Calculated properties

Compound	Symmetry	Case	Method	Remark	Smallest-magnitude principal value of the ²⁷Al hyperfine tensor [MHz]	²⁷Al principal hyperfine constant A_ii (middle in magnitude) [MHz]	Largest-magnitude principal value of the ²⁷Al hyperfine tensor [MHz]
wurtzite AlN	P6₃mc, no. 186	complex formed by a H interstitial defect and substitutional Be on the Al site (Hᵢ–Be_Al), charge -1, spin 1/2, about Cs symmetry, nucleus: Al with 4 N at 1.90 to 1.92 Å and 1 H at 1.94 Å, 1.94 Å from the atom with the most spin, mean of 2 alike	HSE06	this charge is never the stable one; the isotropic part lacks core polarization	-13.1	-18.5	-18.7
α-Al₂O₃	R3̄c, no. 167	complex formed by substitutional La on the Al site and substitutional La on the Al site (La_Al–La_Al), charge +1, spin 1/2, about C1 symmetry, nucleus: Al with 6 O at 1.80 to 2.01 Å, 1.96 Å from the atom with the most spin	HSE06	the isotropic part lacks core polarization	-13.9	-15.0	-15.9